Simulation summary

CaPdCl₆ in R-3; PW91; heat of formation: -1.13 eV/atom
IrCu in R-3m, started as C2/m; WC (remark: doubtful); density of states within about 0.2 eV of the Fermi energy: 1.103 states/eV per atom
MgCNi3 in Pm-3m, at 3 GPa; r2SCAN; volume: 10.7 Å³/atom
KLuHf₂O₆ in Amm2, at 15 GPa; PBEsol; electron effective mass m*: 0.89 m₀
WC-type VN, +3% [1-100] uniaxial strain, lateral dimensions fixed; RPBE; computed bandgap: 0.00 eV; vs experimental value: unstrained VN (NaCl type, Fm-3m): band gap 0 eV (a metal, no gap)
MnFeCo₂ in P2/m; PBEsol; lowest zone-centre optic mode frequency (negative when imaginary): 162.2 cm⁻¹
MoSeTe in P-6m2, (0001)-plane biaxial strain: +0.5%; LDA; electron effective mass m*: 0.71 m₀
CsFe₂SiAs in I4mm, collinear AFM, moments changing sign from one (001) plane to the next; SCAN (remark: doubtful: it includes the strain energy of another functional's geometry); energy relative to the ferromagnetically initialized state: 2.47 meV per Fe atom
WVS₂Te₂, sheet; r2SCAN; density of states within about 0.2 eV of the Fermi energy: 0.346 states/eV per atom; spin polarization near the Fermi level: -41.18 %; maximum atom-resolved spin moment: 0.763 μB
Ga₃AlP₃As in Cm, +3% [010] uniaxial strain, lateral dimensions fixed; r2SCAN+rVV10; electron effective mass m*: 0.40 m₀
ThAu in Cmcm, at the lattice parameters of ThRh; LDA (VWN); density of states within about 0.2 eV of the Fermi energy: 0.896 states/eV per atom; mean carrier speed at the Fermi energy: 4.079 10⁵ m/s
GaAlPSb in Pmm2; HSE06 (remark: doubtful: the step to a band edge, which was taken from another method's bands, may not hold here); computed lowest direct bandgap: 1.091 eV
FeCoPdNi in Pmmm; PBEsol; density of states within about 0.2 eV of the Fermi energy: 0.721 states/eV per atom; mean carrier speed at the Fermi energy: 3.339 10⁵ m/s; spin polarization near the Fermi level: -62.07 %; maximum atom-resolved spin moment: 2.840 μB
InSbNAs in P3m1; PBEsol; lowest zone-centre optic mode frequency (negative when imaginary): 68.48 cm⁻¹
Mg₂AlTaO₆ in Fm-3m; PBEsol (remark: doubtful); directional harmonic mean hole mass ⟨1/m_h*⟩⁻¹: 1.401 m₀
GeBi₂Se₂Te₂, sheet; PBE (remark: doubtful); E_vac − E_VBM: 5.87 eV
SrCo₂As₂ in I4/mmm; PET-OMat-S (machine-learned potential); volume: 18.3 Å³/atom
Ag₅NiSn₂ in Pm; r2SCAN; computed bandgap: 0.00 eV
MgZnO2 in P3m1, +0.5% biaxial strain in the (0001) plane; PW91; volume: 12.4 Å³/atom
CoB₂GeO₆ in R-3; PBE+U; unit cell dimension a: 4.634 Å; lattice constant c: 14.58 Å
SnHgSe₂ in R-3m; PBEsol; density of states within about 0.2 eV of the Fermi energy: 0.391 states/eV per atom; mean carrier speed at the Fermi energy: 7.471 10⁵ m/s
PbSc₄Te₇ in P-3m1; PBE; computed lowest direct bandgap: 0.887 eV
Ga2SeS in R3m; PBE+D3; computed bandgap: 1.12 eV
LaYAl₂O₆ in R32; LAK; computed bandgap: 5.38 eV